Relaxed structures from a DFT study of O on Sb's site at the Ga core of the 30° Shockley partial in GaSb (F-43m)

They can include metastable forms and reference structures, such as a clean host or a free molecule. Learned potentials proposed many of the starting structures, and made any amorphous part.

The defect in the dipole's cell (Ga288OSb287, charge +1), relaxed in r2SCAN:
576
Lattice="23.1983 -21.2788 1.0439 21.9976 21.2788 -0.9209 0 0 17.3492" pbc="T T T"
Sb 13.507 10.194 -0.363
Ga 31.076 11.053 -0.315
Sb 18.607 6.636 -0.187
Sb 26.14 6.61 -0.162
Ga 21.119 7.508 -0.157
Ga 28.639 7.475 -0.223
Sb 28.599 10.131 -0.229
Sb 21.085 10.163 -0.172
Ga 23.592 11.039 -0.172
Ga 16.036 11.058 -0.237
Sb 16.053 13.724 -0.208
Ga 26.09 14.577 -0.168
Sb 23.73 3.076 -0.065
Ga 18.678 3.983 -0.114
Ga 26.225 3.959 -0.096
Sb 23.589 13.696 -0.136
Ga 18.579 14.594 -0.139
Sb 26.115 17.234 -0.089
Sb 18.636 17.255 -0.051
Ga 21.165 18.148 -0.03
Sb 21.378 -0.447 0.094
Sb 29.146 -0.408 0.115
Ga 23.88 0.425 0.086
Ga 16.466 0.45 0.073
Sb 19.009 -3.98 0.235
Ga 21.505 -3.099 0.209
Sb 14.022 -0.483 0.159
Sb 26.583 -3.963 0.256
Ga 14.036 -3.146 0.308
Ga 29.097 -3.067 0.322
Sb 31.68 -7.485 0.465
Ga 11.607 -6.829 0.497
Sb 11.626 -4.216 0.508
Sb 9.078 -7.592 0.639
Ga 34.132 -6.397 0.643
Sb 34.037 -3.63 0.685
Ga 6.602 -3.135 0.769
Ga 36.677 -3.099 0.915
Sb 6.644 -0.457 0.93
Ga 4.206 0.475 1.04
O 32.951 0.143 1.127
Sb 44.562 -0.462 1.181
Sb 36.942 -0.435 1.229
Ga 42.083 0.451 1.242
Ga 34.604 0.784 1.268
Sb 4.565 3.116 1.302
Ga 7.122 3.985 1.377
Ga 37.367 4.083 1.535
Sb 7.178 6.648 1.486
Sb 37.361 6.715 1.615
Sb 34.849 3.328 1.737
Ga 9.715 7.499 1.705
Sb 12.362 3.044 1.839
Ga 32.363 7.545 1.797
Sb 32.345 10.187 1.828
Ga 12.241 11.116 1.773
Sb 14.809 6.639 1.876
Sb 29.908 6.579 1.935
Sb 17.306 10.178 1.943
Ga 27.344 11.019 1.945
Sb 10.364 -0.676 2.004
Ga 30.004 3.908 1.997
Ga 14.868 3.978 1.96
Sb 22.379 6.619 2.019
Ga 17.328 7.518 1.965
Ga 24.881 7.494 2.005
Sb 24.843 10.148 1.992
Ga 19.823 11.05 1.993
Sb 19.832 13.709 2.029
Sb 27.331 13.673 1.98
Ga 22.345 14.589 2.043
Sb 19.951 3.089 2.077
Sb 27.5 3.061 2.068
Ga 22.454 3.965 2.084
Sb 22.392 17.247 2.129
Ga 24.901 18.143 2.106
Sb 25.208 -0.458 2.243
Ga 27.73 0.406 2.22
Ga 22.77 -17.263 2.338
Sb 17.623 -0.449 2.299
Ga 12.734 0.435 2.269
Ga 20.115 0.44 2.255
Sb 20.26 -18.163 2.361
Sb 22.835 -14.607 2.423
Ga 25.349 -13.719 2.441
Sb 22.777 -3.985 2.385
Ga 17.756 -3.102 2.404
Ga 25.282 -3.11 2.4
Ga 17.86 -13.696 2.472
Sb 25.374 -11.059 2.479
Sb 17.855 -11.05 2.51
Ga 20.355 -10.17 2.471
Ga 27.891 -10.171 2.534
Sb 20.332 -7.518 2.46
Sb 27.89 -7.506 2.517
Ga 15.313 -6.661 2.535
Ga 22.835 -6.638 2.451
Sb 15.273 -4.008 2.486
Sb 30.373 -3.942 2.531
Ga 30.414 -6.614 2.613
Ga 10.333 -3.266 2.613
Sb 32.935 -11.096 2.706
Ga 12.847 -10.222 2.65
Sb 12.833 -7.581 2.689
Sb 35.445 -7.47 2.772
Ga 7.822 -6.719 2.821
Sb 7.837 -4.076 2.882
Ga 32.681 -2.529 2.875
Ga 37.982 -6.645 2.99
Ga 8.105 0.449 2.991
Sb 38.018 -3.977 3.07
Ga 40.566 -3.121 3.158
Sb 3.039 -0.466 3.212
Ga 0.567 0.452 3.272
Sb 40.741 -0.447 3.359
Ga 38.269 0.523 3.407
Sb 8.432 3.064 3.532
Sb 38.518 3.16 3.701
Ga 36.104 7.524 3.819
Ga 11 3.881 3.931
Ga 33.507 4.02 3.943
Sb 10.993 6.573 3.906
Ga 31.66 -0.284 4.025
Sb 31.256 2.677 4.021
Sb 33.599 6.665 3.953
Ga 13.511 7.506 4.018
Sb 13.507 10.189 3.967
Ga 31.088 11.051 4.01
Sb 18.599 6.629 4.149
Ga 28.648 7.483 4.095
Sb 28.604 10.139 4.099
Ga 16.031 11.065 4.097
Sb 16.044 13.735 4.125
Sb 16.155 3.091 4.172
Ga 26.221 3.95 4.218
Ga 18.671 3.972 4.223
Sb 26.15 6.606 4.165
Ga 21.111 7.504 4.178
Sb 21.084 10.162 4.162
Ga 23.592 11.041 4.163
Sb 23.599 13.7 4.198
Ga 18.569 14.6 4.195
Ga 26.105 14.583 4.164
Sb 26.151 17.244 4.242
Sb 23.727 3.076 4.259
Sb 18.618 17.262 4.28
Ga 21.142 18.15 4.305
Sb 21.415 -0.455 4.408
Sb 28.976 -0.513 4.416
Ga 16.3 0.445 4.436
Ga 23.909 0.426 4.382
Sb 23.997 -18.165 4.499
Ga 19.034 -17.259 4.548
Ga 26.521 -17.264 4.522
Ga 21.511 -3.108 4.542
Sb 13.797 -0.477 4.549
Sb 19.078 -14.605 4.629
Sb 26.593 -14.608 4.614
Ga 21.583 -13.723 4.6
Sb 21.595 -11.068 4.638
Ga 24.102 -10.191 4.644
Sb 24.081 -7.539 4.631
Ga 19.072 -6.649 4.63
Sb 19.017 -3.995 4.57
Sb 26.51 -4.026 4.604
Ga 29.002 -3.156 4.642
Ga 14.008 -3.127 4.648
Ga 29.117 -13.729 4.688
Sb 29.152 -11.064 4.717
Ga 16.595 -10.196 4.692
Sb 16.577 -7.544 4.688
Ga 26.59 -6.673 4.671
Sb 14.106 -11.114 4.78
Sb 31.687 -7.509 4.808
Ga 11.543 -6.654 4.842
Sb 34.197 -3.878 4.837
Ga 31.676 -10.186 4.85
Ga 34.198 -6.571 4.919
Sb 11.52 -3.984 4.859
Sb 9.069 -7.581 4.971
Ga 6.663 -3.15 5.099
Sb 6.909 -0.483 5.208
Ga 36.749 -3.13 5.262
Ga 4.408 0.447 5.33
Sb 44.46 -0.457 5.519
Sb 37.085 -0.468 5.586
Ga 41.971 0.454 5.58
Sb 4.592 3.105 5.627
Ga 7.136 3.976 5.696
Sb 7.189 6.64 5.811
Ga 37.351 4.086 5.92
Sb 37.357 6.715 5.982
Ga 9.721 7.493 6.037
Ga 34.83 0.684 6.144
Sb 34.848 3.278 6.115
Ga 32.349 7.53 6.137
Ga 12.25 11.093 6.116
Sb 12.324 3.025 6.196
Ga 30.006 3.802 6.169
Sb 29.914 6.507 6.207
Sb 14.797 6.622 6.218
Sb 32.338 10.175 6.157
Ga 14.85 3.954 6.305
Ga 17.319 7.507 6.301
Ga 24.882 7.49 6.329
Sb 24.841 10.144 6.324
Sb 17.301 10.17 6.274
Ga 19.82 11.046 6.325
Ga 27.341 11.015 6.275
Sb 27.324 13.667 6.32
Sb 27.481 3.049 6.384
Sb 19.955 3.088 6.409
Ga 22.457 3.964 6.414
Sb 22.379 6.618 6.351
Sb 19.833 13.706 6.355
Ga 22.346 14.59 6.371
Sb 22.398 17.249 6.449
Ga 24.907 18.15 6.426
Ga 20.136 0.439 6.547
Ga 27.646 0.403 6.543
Sb 17.651 -0.454 6.57
Sb 25.146 -0.476 6.572
Sb 32.605 -0.538 6.612
Sb 20.238 -18.166 6.704
Ga 22.753 -17.268 6.677
Sb 22.756 -3.996 6.733
Ga 17.755 -3.108 6.727
Ga 25.255 -3.125 6.747
Sb 22.822 -14.613 6.762
Ga 17.858 -13.7 6.818
Ga 25.335 -13.724 6.782
Sb 25.363 -11.068 6.817
Ga 20.35 -10.176 6.813
Sb 20.322 -7.525 6.805
Ga 22.824 -6.649 6.794
Sb 15.274 -4.016 6.803
Sb 30.373 -3.989 6.85
Ga 12.577 0.42 6.77
Sb 17.85 -11.054 6.855
Ga 12.842 -10.238 6.946
Ga 27.881 -10.193 6.876
Sb 12.834 -7.595 6.949
Sb 27.877 -7.535 6.856
Ga 15.316 -6.67 6.858
Sb 32.939 -11.106 7.043
Ga 30.394 -6.647 6.953
Ga 32.935 -3.153 7.019
Sb 35.462 -7.506 7.124
Ga 10.303 -3.261 7.138
Ga 7.815 -6.731 7.163
Ga 37.99 -6.654 7.342
Sb 7.813 -4.091 7.256
Sb 38.033 -3.985 7.442
Ga 40.576 -3.123 7.51
Sb 3.08 -0.456 7.463
Ga 0.599 0.452 7.534
Ga 7.939 0.475 7.494
Sb 10.293 -0.669 7.751
Sb 40.734 -0.454 7.754
Ga 38.25 0.49 7.878
Sb 8.394 3.086 7.888
Sb 38.512 3.142 8.067
Sb 10.983 6.578 8.25
Ga 36.101 7.579 8.175
Ga 10.979 3.893 8.281
Ga 33.591 4.066 8.337
Sb 33.607 6.705 8.3
Sb 13.511 10.177 8.313
Ga 31.075 11.042 8.336
Ga 28.651 7.436 8.39
Ga 13.508 7.5 8.36
Sb 28.604 10.103 8.412
Ga 16.037 11.05 8.435
Sb 16.173 3.092 8.511
Sb 31.157 3.099 8.458
Sb 18.605 6.636 8.485
Sb 26.141 6.601 8.494
Ga 21.117 7.508 8.513
Sb 21.081 10.164 8.499
Ga 23.589 11.038 8.497
Sb 16.062 13.716 8.462
Sb 23.584 13.696 8.535
Ga 18.586 14.59 8.53
Ga 26.086 14.579 8.499
Sb 23.724 3.072 8.592
Ga 26.221 3.949 8.554
Ga 18.679 3.982 8.557
Sb 18.648 17.25 8.613
Sb 26.11 17.236 8.581
Ga 21.171 18.148 8.639
Ga 23.86 0.421 8.723
Ga 16.472 0.453 8.749
Ga 31.287 0.469 8.675
Sb 24.003 -18.167 8.825
Ga 26.527 -17.271 8.845
Sb 14.026 -0.483 8.834
Sb 21.363 -0.454 8.752
Sb 28.844 -0.485 8.755
Ga 19.022 -17.262 8.896
Sb 26.596 -14.615 8.942
Ga 21.581 -13.724 8.941
Sb 18.999 -3.987 8.912
Sb 26.546 -4.004 8.931
Ga 21.493 -3.105 8.886
Sb 19.077 -14.608 8.974
Ga 29.123 -13.747 9.019
Sb 21.598 -11.069 8.976
Ga 16.591 -10.18 9.033
Ga 24.105 -10.188 8.983
Sb 16.564 -7.53 9.03
Sb 24.088 -7.533 8.969
Ga 26.598 -6.658 9.005
Ga 19.06 -6.641 8.971
Ga 14.036 -3.147 8.981
Ga 29.061 -3.134 8.977
Sb 14.092 -11.055 9.123
Sb 29.152 -11.082 9.054
Sb 31.684 -7.527 9.147
Ga 31.675 -10.201 9.188
Ga 11.606 -6.834 9.167
Sb 11.625 -4.219 9.18
Sb 34.24 -3.949 9.244
Sb 9.077 -7.601 9.3
Ga 34.209 -6.622 9.279
Ga 6.599 -3.134 9.439
Ga 36.777 -3.054 9.618
Sb 6.641 -0.457 9.598
Ga 4.201 0.474 9.705
Sb 44.574 -0.462 9.831
Ga 42.1 0.45 9.888
Sb 36.92 -0.394 10.025
Sb 4.563 3.113 9.975
Ga 7.121 3.981 10.052
Sb 7.177 6.642 10.162
Ga 37.314 4.071 10.273
Sb 37.356 6.705 10.315
Ga 9.714 7.491 10.383
Sb 12.363 3.045 10.515
Sb 34.831 3.236 10.483
Ga 32.346 7.585 10.471
Sb 32.336 10.218 10.493
Ga 12.254 11.077 10.466
Ga 14.869 3.983 10.64
Sb 14.806 6.647 10.562
Sb 29.882 6.635 10.59
Ga 17.33 7.516 10.641
Sb 17.305 10.175 10.62
Ga 27.347 11.01 10.592
Sb 27.331 13.667 10.639
Sb 10.364 -0.676 10.677
Sb 19.956 3.09 10.75
Sb 27.458 3.079 10.743
Ga 29.931 3.986 10.652
Sb 22.382 6.617 10.688
Ga 24.886 7.49 10.669
Sb 24.844 10.145 10.658
Ga 19.823 11.049 10.668
Sb 19.83 13.708 10.706
Ga 22.344 14.588 10.718
Sb 32.529 -0.459 10.823
Ga 22.461 3.962 10.754
Sb 22.389 17.246 10.804
Ga 24.899 18.14 10.781
Sb 25.108 -0.466 10.917
Ga 12.736 0.436 10.944
Ga 20.133 0.442 10.934
Ga 27.58 0.428 10.898
Sb 20.261 -18.167 11.036
Ga 22.767 -17.268 11.01
Sb 17.636 -0.444 10.976
Sb 22.832 -14.613 11.097
Ga 25.344 -13.729 11.116
Ga 20.352 -10.174 11.147
Sb 20.326 -7.522 11.136
Ga 22.827 -6.644 11.127
Sb 22.768 -3.991 11.062
Ga 17.757 -3.098 11.081
Ga 25.271 -3.117 11.077
Ga 17.851 -13.699 11.157
Sb 17.853 -11.052 11.188
Sb 25.365 -11.072 11.154
Ga 27.88 -10.194 11.209
Sb 27.872 -7.536 11.19
Ga 15.315 -6.656 11.21
Sb 15.274 -4.002 11.161
Sb 30.343 -3.996 11.198
Ga 12.846 -10.211 11.327
Ga 30.389 -6.655 11.285
Ga 10.332 -3.266 11.284
Ga 32.847 -3.074 11.296
Ga 34.811 0.721 11.295
Sb 32.937 -11.108 11.386
Sb 12.833 -7.571 11.363
Sb 35.476 -7.528 11.476
Ga 7.82 -6.721 11.483
Sb 7.835 -4.077 11.551
Ga 38.004 -6.666 11.668
Ga 8.099 0.447 11.665
Sb 38.065 -4.003 11.754
Ga 40.609 -3.134 11.839
Sb 3.043 -0.468 11.881
Ga 0.571 0.451 11.936
Sb 40.884 -0.476 12.043
Ga 38.426 0.405 12.108
Sb 8.431 3.062 12.208
Sb 38.542 3.092 12.373
Ga 36.111 7.574 12.501
Ga 11 3.881 12.608
Ga 33.623 4.179 12.642
Sb 10.993 6.573 12.585
Sb 33.593 6.786 12.635
Ga 13.508 7.515 12.711
Sb 13.5 10.202 12.679
Ga 31.083 11.076 12.68
Sb 16.16 3.094 12.849
Sb 31.207 3.1 12.791
Sb 18.604 6.63 12.825
Sb 26.142 6.618 12.844
Ga 28.624 7.528 12.762
Sb 21.088 10.161 12.837
Sb 28.595 10.173 12.767
Ga 23.598 11.038 12.836
Ga 16.033 11.057 12.78
Sb 16.046 13.723 12.813
Ga 26.109 14.573 12.835
Ga 31.253 0.425 12.946
Sb 23.722 3.081 12.943
Ga 18.679 3.973 12.901
Ga 26.21 3.962 12.912
Ga 21.119 7.503 12.854
Sb 23.6 13.698 12.872
Ga 18.572 14.59 12.881
Sb 26.151 17.237 12.916
Sb 18.622 17.249 12.974
Ga 21.146 18.143 12.99
Sb 28.806 -0.462 13.098
Sb 21.423 -0.448 13.106
Ga 16.309 0.449 13.113
Ga 23.917 0.434 13.105
Sb 23.999 -18.166 13.171
Ga 19.024 -17.264 13.222
Ga 26.522 -17.265 13.195
Sb 19.024 -3.986 13.247
Ga 21.518 -3.1 13.224
Sb 13.803 -0.472 13.224
Sb 19.088 -14.608 13.303
Sb 26.594 -14.608 13.289
Ga 21.588 -13.72 13.274
Sb 21.601 -11.064 13.313
Ga 24.107 -10.182 13.319
Sb 24.088 -7.527 13.305
Ga 26.597 -6.652 13.341
Ga 19.08 -6.638 13.307
Sb 26.542 -3.998 13.271
Ga 14.01 -3.121 13.323
Ga 29.047 -3.106 13.325
Ga 29.119 -13.728 13.363
Sb 29.153 -11.064 13.393
Ga 16.608 -10.172 13.368
Sb 16.586 -7.525 13.364
Sb 14.121 -11.074 13.457
Ga 31.677 -10.182 13.524
Sb 31.692 -7.505 13.48
Ga 11.544 -6.643 13.515
Sb 11.52 -3.974 13.533
Sb 34.232 -3.886 13.53
Sb 9.066 -7.561 13.642
Ga 34.21 -6.569 13.595
Ga 6.662 -3.154 13.773
Ga 34.902 0.704 13.811
Ga 36.804 -3.093 13.917
Sb 6.903 -0.485 13.883
Ga 4.401 0.447 14.008
Sb 44.513 -0.466 14.207
Sb 37.188 -0.465 14.28
Ga 42.046 0.451 14.266
Sb 4.592 3.106 14.304
Ga 7.136 3.978 14.372
Ga 37.343 4.079 14.549
Sb 7.19 6.645 14.488
Sb 37.373 6.713 14.639
Sb 34.881 3.208 14.724
Ga 9.722 7.502 14.713
Ga 32.342 7.616 14.814
Sb 32.336 10.241 14.839
Ga 12.229 11.156 14.82
Sb 12.325 3.025 14.872
Ga 29.934 4.018 14.922
Sb 14.8 6.622 14.899
Sb 29.881 6.662 14.92
Sb 32.75 -0.383 14.984
Ga 14.851 3.953 14.982
Sb 22.383 6.62 15.032
Ga 17.323 7.507 14.979
Ga 24.884 7.495 15.016
Sb 24.843 10.148 15.004
Sb 17.305 10.169 14.955
Ga 19.825 11.043 15.004
Ga 27.343 11.018 14.962
Sb 19.836 13.703 15.04
Sb 27.326 13.67 15
Sb 19.959 3.091 15.091
Sb 27.477 3.082 15.086
Ga 22.461 3.967 15.103
Ga 22.35 14.586 15.051
Sb 22.401 17.245 15.133
Ga 24.911 18.145 15.105
Ga 20.141 0.443 15.239
Sb 17.657 -0.45 15.25
Sb 25.191 -0.444 15.305
Ga 27.704 0.435 15.326
Sb 20.256 -18.164 15.371
Ga 22.764 -17.263 15.351
Sb 22.832 -14.607 15.436
Sb 22.782 -3.978 15.407
Ga 17.761 -3.102 15.403
Ga 25.286 -3.098 15.424
Ga 12.575 0.421 15.445
Ga 17.865 -13.691 15.483
Ga 25.342 -13.714 15.456
Sb 25.371 -11.057 15.492
Sb 17.862 -11.044 15.527
Ga 20.36 -10.165 15.487
Ga 27.888 -10.174 15.548
Sb 20.335 -7.513 15.48
Sb 27.887 -7.512 15.525
Ga 15.322 -6.655 15.533
Ga 22.838 -6.632 15.47
Sb 15.278 -4.004 15.479
Sb 30.376 -3.944 15.525
Ga 12.85 -10.206 15.62
Sb 12.839 -7.57 15.625
Ga 30.401 -6.609 15.612
Ga 32.884 -2.984 15.612
Sb 32.937 -11.092 15.721
Ga 7.816 -6.73 15.845
Ga 10.303 -3.26 15.814
Sb 35.419 -7.415 15.857
Sb 7.814 -4.09 15.933
Ga 37.979 -6.655 16.019
Sb 38.009 -3.995 16.118
Ga 40.562 -3.127 16.196
Sb 3.087 -0.46 16.152
Ga 0.608 0.452 16.234
Ga 7.935 0.474 16.17
Sb 10.29 -0.669 16.426
Sb 40.8 -0.464 16.431
Ga 38.339 0.481 16.483
Sb 8.393 3.086 16.563
Sb 38.538 3.136 16.692
Ga 36.125 7.607 16.818
Ga 33.627 4.136 16.892
Sb 10.983 6.582 16.923
Sb 33.631 6.759 16.937
Ga 10.978 3.894 16.955
Ga 13.505 7.51 17.033
Sb 31.195 3.189 17.086
Ga 31.688 0.593 17.195
Sb 16.174 3.088 17.185
Sb 24.007 -18.164 17.503
Ga 26.531 -17.265 17.523
Ga 19.04 -17.257 17.56
Sb 19.088 -14.602 17.639
Sb 26.601 -14.607 17.617
Ga 21.591 -13.714 17.613
Sb 24.11 -7.511 17.643
Ga 19.069 -6.632 17.644
Ga 29.128 -13.732 17.694
Sb 21.61 -11.057 17.65
Sb 29.157 -11.061 17.728
Ga 16.603 -10.165 17.702
Ga 24.117 -10.169 17.658
Sb 16.573 -7.518 17.703
Ga 26.623 -6.622 17.678
Sb 14.105 -11.033 17.79
Ga 31.68 -10.171 17.86
